First-principles data

1. Al₂YBiO₆ (Cm): r²SCAN (remark: doubtful: the cell and its end members may not have kept one structure) energy of mixing from AlBiO3 and AlYO3 in the C2/m structure 32.86 meV/atom